Task: estimate the r²SCAN result for K<sub>5</sub>Na<sub>3</sub>Nb<sub>5</sub>W<sub>3</sub>O<sub>24</sub> in P1, No. 1.
Answer: root-mean-square band velocity at E<sub>F</sub> 5.93 10⁵ m/s, a-axis plasma frequency 3.34 eV, ω<sub>p</sub>,b 3.47 eV and plasma frequency ω<sub>p</sub> along c 3.35 eV

Q: What does Boltzmann equation in r2SCAN give for AgCuZnSiTe<sub>4</sub> in I-4, No. 82 (temperature: 300)?
A: The average κ<sub>L</sub> (r2SCAN, 300 K) is 3.25 W/m·K, the lowest directional κ<sub>L</sub> at 300 K (r2SCAN, phonon BTE) is 2.91 W/m·K, the κ<sub>L</sub>,max/κ<sub>L</sub>,min at 300 K (r2SCAN, BTE) is 1.17, the r2SCAN BTE mode-averaged phonon linewidth normalized by frequency at 300 K is 1.97 % and the coherence fraction κ<sub>C</sub>/(κ<sub>P</sub> + κ<sub>C</sub>) at 300 K from r2SCAN BTE calculations is 2.79 %.

Q: What does r2SCAN+U+rVV10 give for KMnBr3 in Pnma?
A: The magnetic moment is 0.00 μB/atom.

Q: What does UppASD on a fit to orders in HSE06 give for LaMoO<sub>3</sub> in Pnma, No. 62 (couplings: orders-hse06, transition: Néel, kelvin: 300)?
A: The maximum magnon frequency ν<sub>max</sub> (T = 300 K) is 20.4 THz, the linewidth of the highest spin-wave mode at T = 300 K is 1.7 THz and the Néel point adopted for the spin-dynamics calculation is 660 K.

Task: estimate the r²SCAN result for Ho2Tm2Ir3 in R-3m.
Answer: bulk modulus B<sub>0</sub> 116 GPa

Q: What does r²SCAN give for the (10-11) surface of CsTe2O6 in R-3m?
A: The γ<sub>surf</sub> is 0.60 J m-2.

Q: What does r2SCAN+U give for BiMnO(AsO4) in P-1?
A: The theoretical density is 6.25 g/cm³ and the energy relative to the most stable decomposition products is -29 meV/atom.

Q: What does r2SCAN+U give for tavorite-type LiV(PO<sub>4</sub>)F?
A: The G-modulus is 55 GPa and the Young's modulus of elasticity is 136 GPa.

Task: estimate the r²SCAN result for Fe2IrGa in F-43m.
Answer: mean atomic volume 13.0 Å³/atom

Q: What does r2SCANh give for HfV<sub>2</sub>O<sub>6</sub> in C2/m, No. 12 (remark: the magnetic order is undecided)?
A: The maximum local magnetic moment is 0.72 Bohr magnetons, the spontaneous magnetization is 0.00 T and the energy by which FM order is favored over the best competing order is -1 meV per magnetic atom.

Q: What does r²SCAN give for NaPrO<sub>2</sub> in I4<sub>1</sub>/amd, No. 141?
A: The theoretical density is 5.13 g/cm³ and the energy relative to the most stable decomposition products is -89 meV/atom.

Task: estimate the r2SCAN+rVV10 result for InGa7N8 in Cm.
Answer: G-modulus 102 GPa and Young's modulus of elasticity 259 GPa

Task: estimate the r²SCAN result for brannerite-type MgV<sub>2</sub>O<sub>6</sub> in C2/m, No. 12.
Answer: E<sub>form</sub> -2.66 eV atom⁻¹
In experiments on it, the formation enthalpy is -2208.3 kJ/mol, or -2.5431 eV/atom (298 K).

Q: What does r²SCAN give for Mg3InN in Pm-3m?
A: The theoretical density is 4.04 g/cm³, the energy relative to the most stable decomposition products is 99 meV/atom, the atomization energy per atom is 2.89 eV atom⁻¹ and the density of states at the Fermi level is 0.26 per eV per atom.

Q: What does r²SCAN give for SrLaEuNbO<sub>6</sub> in P-1, No. 2?
A: The E<sub>form</sub> is -3.29 eV atom⁻¹.

Q: What does r²SCAN give for the (110) surface of Ag3AuTe2 in I4132?
A: The IP is 4.81 eV.

Task: estimate the r²SCAN result for Ca<sub>4</sub>PdO<sub>6</sub> in R-3c, No. 167.
Answer: magnetic moment 0.00 μB/atom

Q: What does HSEsol give for ordered ZnTe<sub>0.5</sub>Se<sub>0.5</sub> in P-4m2, No. 115?
A: The ion-clamped dielectric constant is 6.86, the lowest Γ-point optical vibrational wavenumber is 64 cm-1 and the top of the phonon spectrum at Γ with the LO–TO correction applied is 233 cm-1.

Task: estimate the HSE06 result for alpha-AgGaO2 in R-3m.
Answer: computed energy band gap 2.02 eV
As measured, AgGaO2 (R-3m) has a band gap of 2.38 eV (α, delafossite).

Task: estimate the r2SCAN+D4 result for As<sub>2</sub>Te in P-3m1, No. 164.
Answer: G-modulus 25 GPa and Young's modulus of elasticity 62 GPa

Q: What does r²SCAN give for Cu<sub>3</sub>VTe<sub>3</sub>Se in R3m, No. 160?
A: The computed energy band gap is 0.65 eV.

Q: What does rev-vdW-DF2 give for Sr<sub>2</sub>IrGa in R3m, No. 160?
A: The magnetic moment is 0.00 μB/atom.

Q: What does HSE06 give for ordered PbHf<sub>0.5</sub>Zr<sub>0.5</sub>O<sub>3</sub> in Cm, No. 8?
A: The valence band complexity factor N<sub>v</sub>*K* from HSE06 is 1.1, the smallest eigenvalue of the HSE06 hole effective mass tensor is 0.38 m0, the HSE06 hole effective mass along the heaviest direction is 1.02 m0, the minimum same-k energy spacing between the topmost valence band and the next near the valence band maximum in HSE06 is 0.15 eV, the assured hole Fermi surface complexity factor (HSE06) is 1.1 and the assured valence-band density of states effective mass at the HSE06 level is 0.67 m0.

Task: estimate the r²SCAN result for Ba2LaMn2O7 in I4/mmm.
Answer: bulk modulus B<sub>0</sub> 135 GPa